First-principles data

## Zn in fcc Cu (at the Σ3 (111)[1-10] coherent twin STGB), boundary loaded with 1.51 solute atoms per nm²
r2SCAN results
remark: this method missed its lab check; the solute's site lies off the boundary plane
segregation energy from its most stable site in bulk Cu (negative if bound) (most stable site): 0.00 eV